O$_8$Pa$_2$ScY (P$\bar{4}$2m) / r²SCAN / calculated density: 8.02 g/cc / energy relative to competing phases: 13 meV atom⁻¹ / E$_{coh}$: 7.58 eV/atom
Ni2ZnAs2 (P-6m2) / r²SCAN+rVV10 / calculated density: 7.67 g/cc / energy relative to competing phases: 58 meV atom⁻¹ / E$_{coh}$: 3.75 eV/atom / DOS(E$_F$): 0.52 per eV per atom
Mn$_7$Ni$_8$Sb$_8$Ta (F$\bar{4}$3m) / r²SCAN / calculated density: 8.06 g/cc / energy relative to competing phases: -7 meV atom⁻¹ / E$_{coh}$: 4.05 eV/atom / DOS(E$_F$): 0.17 per eV per atom
InTe$_2$ (C2/m) / r²SCAN+rVV10 / calculated density: 5.55 g/cc / energy relative to competing phases: 101 meV atom⁻¹ / E$_{coh}$: 2.81 eV/atom / DOS(E$_F$): 0.18 per eV per atom
BaCrHfO6 (P1) / r²SCAN / calculated density: 5.85 g/cc / energy relative to competing phases: 91 meV atom⁻¹ / E$_{coh}$: 6.11 eV/atom
Pd$_4$PtZr (Cmmm) / r²SCAN / calculated density: 12.50 g/cc / E$_{coh}$: 5.30 eV/atom / DOS(E$_F$): 0.394 per eV per atom
Fe$_3$MoO$_6$ (R$\bar{3}$) / r²SCAN+U / calculated density: 5.63 g/cc
Ba2V2O5 (P4/mmm) / r²SCAN / calculated density: 6.04 g/cc / energy relative to competing phases: 90 meV atom⁻¹ / E$_{coh}$: 5.84 eV/atom / DOS(E$_F$): 0.45 per eV per atom
As$_2$NiO$_6$ (P$\bar{3}$1m) / r²SCAN+U / calculated density: 5.76 g/cc
LiNbO3-type FeInO$_3$ (R3c) / r²SCAN+U / calculated density: 6.40 g/cc / energy relative to competing phases: 35 meV atom⁻¹
FeHMnO$_3$ (Pmmn) / r²SCAN+U+rVV10 / calculated density: 4.05 g/cc / energy relative to competing phases: 135 meV atom⁻¹
VO (P63/mmc) / r²SCAN / calculated density: 5.70 g/cc / energy relative to competing phases: 25 meV atom⁻¹; vs observed: VO (cubic, defect NaCl type, Fm-3m): density 5.76 g/cm³
LaNbSe$_5$V$_2$ (P1) / r²SCAN+rVV10 / calculated density: 6.21 g/cc / energy relative to competing phases: 106 meV atom⁻¹ / E$_{coh}$: 5.15 eV/atom
As$_5$SnTa$_4$ (C2/m) / r²SCAN+rVV10 / calculated density: 10.82 g/cc / energy relative to competing phases: 44 meV atom⁻¹ / E$_{coh}$: 5.73 eV/atom / DOS(E$_F$): 0.20 per eV per atom
NbNi$_2$Ti (R3m) / r²SCAN / calculated density: 7.91 g/cc / energy relative to competing phases: 44 meV atom⁻¹ / E$_{coh}$: 5.39 eV/atom / DOS(E$_F$): 0.88 per eV per atom
BaNi3Se4 (P21/c) / r²SCAN / calculated density: 5.99 g/cc / energy relative to competing phases: 36 meV atom⁻¹ / E$_{coh}$: 4.09 eV/atom / DOS(E$_F$): 0.46 per eV per atom
BiBO3 (P6322) / r²SCAN+rVV10 / calculated density: 6.84 g/cc / E$_{coh}$: 5.44 eV/atom
CMo$_3$Ta$_3$ (P4mm), spin polarisation off / r²SCAN / calculated density: 13.09 g/cc / E$_{coh}$: 7.16 eV/atom / DOS(E$_F$): 0.49 per eV per atom
AgRuV$_2$ (P4/mmm) / r²SCAN / calculated density: 8.86 g/cc / energy relative to competing phases: 131 meV atom⁻¹ / E$_{coh}$: 4.78 eV/atom / DOS(E$_F$): 0.64 per eV per atom
Ga$_2$MoSe$_6$ (P1) / r²SCAN+rVV10 / calculated density: 5.31 g/cc / energy relative to competing phases: 53 meV atom⁻¹ / E$_{coh}$: 3.73 eV/atom
CCuSr (P$\bar{1}$) / r²SCAN / calculated density: 4.96 g/cc / energy relative to competing phases: 68 meV atom⁻¹ / E$_{coh}$: 4.49 eV/atom / DOS(E$_F$): 0.24 per eV per atom
CoGeSm (P4/nmm) / r²SCAN / calculated density: 8.02 g/cc / energy relative to competing phases: 11 meV atom⁻¹ / DOS(E$_F$): 0.30 per eV per atom
NiO$_4$Os (I4$_1$md) / r²SCAN+U / calculated density: 8.30 g/cc / energy relative to competing phases: 20 meV atom⁻¹ / DOS(E$_F$): 0.19 per eV per atom
Y4InN5 (I4/m) / r²SCAN / calculated density: 6.27 g/cc / E$_{coh}$: 5.82 eV/atom